Simulation summary

IrRb4O4 in C2/m, No. 12, O_i⁰, 36 atoms per supercell; LDA (remark: doubtful: the moment doesn't fit the electron count, so bands are partly filled on this k-mesh); net μ_spin per cell: 11.69 μB; maximum site-projected spin moment: 1.496 μB
LiNbO3-type TiZnO3, Cr_Ti, 1 out of 8; r²SCAN; net μ_spin per cell: 2 μB; maximum site-projected spin moment: 1.754 μB
MnS2O6F2 in P-3, No. 147, Va_F⁰, 33 atoms per supercell; r²SCAN; net μ_spin per cell: 14 μB
Ba2SrNBi in P2/m, No. 10, Sn_Bi, 1 out of 6; TM (remark: doubtful); net μ_spin per cell: 0.343 μB; maximum site-projected spin moment: 0.052 μB
Sn3Zr2S7Se3 in P1, No. 1, Nb_Zr (next to 6 S), 1 out of 4; LDA (remark: doubtful: the moment doesn't fit the electron count, so bands are partly filled on this k-mesh); net μ_spin per cell: 0.816 μB; maximum site-projected spin moment: 0.285 μB
V3Ti7Si6 in P-62m, No. 189, Mo_V, 1 out of 6; LDA (remark: doubtful); net μ_spin per cell: 2.565 μB
Al2O3 in P63/mmc, No. 194, Va_Al⁰ (5-fold site), 40 atoms per supercell; vdW-DF-C09; net μ_spin per cell: 3 μB; maximum site-projected spin moment: 0.465 μB
CuRbO in I4/mmm, No. 139, Cd_Cu, 1 out of 12; r²SCAN; net μ_spin per cell: 1 μB; maximum site-projected spin moment: 0.131 μB
Ru3TiBa4O12 in R-3m, No. 166, K_Ba (site 2 of 2), 1 out of 8; HSEsol; net μ_spin per cell: 9 μB; maximum site-projected spin moment: 1.549 μB
ferroelectric RbH2PO4 in Fdd2, No. 43, Va_H⁰, 32 atoms per supercell; AM05; net μ_spin per cell: 1 μB; maximum site-projected spin moment: 0.410 μB
RuLi4H6 in R-3c, No. 167, Ru_Li⁰ (8-fold site), 44 atoms per supercell; PBEsol; net μ_spin per cell: 1 μB; maximum site-projected spin moment: 0.357 μB
VInO4 in Cmcm, No. 63, Se_V, 1 out of 6; r²SCAN; net μ_spin per cell: 1 μB; maximum site-projected spin moment: 0.250 μB
MnCrIn2O6 in P1, No. 1, Va_O⁰ (site 1 of 6), 30 atoms per supercell; r2SCAN+rVV10; net μ_spin per cell: 21 μB; maximum site-projected spin moment: 3.756 μB
AlInO3 in R3, No. 146, Va_In⁰ (3-fold site), 40 atoms per supercell; PBEsol+SOC; net μ_spin per cell: 2.999 μB; maximum site-projected spin moment: 0.521 μB; magnitude of the largest atomic orbital magnetic moment: 0.005 μB
WCaO4 in I41/a, No. 88, Hf_Ca, 25% Hf-doped; PBEsol (remark: doubtful: the moment doesn't fit the electron count, so bands are partly filled on this k-mesh); net μ_spin per cell: 0.890 μB; maximum site-projected spin moment: 0.393 μB
BN in F-43m, Mn substituting for B, 1 in 27; PBEsol; net μ_spin per cell: 4 μB
TiZr2GeO8 in Cmmm, No. 65, N_O (next to 1 Ge and 2 Zr), 1 out of 32; PBEsol; net μ_spin per cell: 1 μB; maximum site-projected spin moment: 0.578 μB
La2GeI2 in R-3m, No. 166, As_Ge, 1 out of 7; vdW-DF (remark: doubtful); net μ_spin per cell: 0.126 μB; maximum site-projected spin moment: 0.008 μB
FeLa2LiO6 in R-3, No. 148, Bi_Fe, 1 out of 4; r²SCAN (remark: not the ground state); net μ_spin per cell: 9 μB; maximum site-projected spin moment: 2.474 μB
ReK3C4N4O2 in P-1, No. 2, Ga_C (site 1 of 2), 1 out of 8; PBEsol (remark: doubtful: the cell isn't fully relaxed); net μ_spin per cell: 1 μB; maximum site-projected spin moment: 0.606 μB
Cu2CaGeS4 in I-42m, No. 121, P_S, 1 out of 16; r2SCAN+D3(BJ)-ATM; net μ_spin per cell: 1 μB; maximum site-projected spin moment: 0.168 μB
SrHfO3 in Cmcm, Ag substituting for Sr (4-fold site), 1 in 8; LDA; net μ_spin per cell: 1 μB; maximum site-projected spin moment: 0.324 μB
Al3Ga5P2As6 in Pm, No. 6, Va_Al⁰ (site 1 of 3), 32 atoms per supercell; PBEsol (remark: doubtful: the moment doesn't fit the electron count, so bands are partly filled on this k-mesh); net μ_spin per cell: 0.578 μB; maximum site-projected spin moment: 0.153 μB
cubic perovskite SrSiO3, Nb_Si, 25% Nb-doped; WC; net μ_spin per cell: 1 μB; maximum site-projected spin moment: 0.605 μB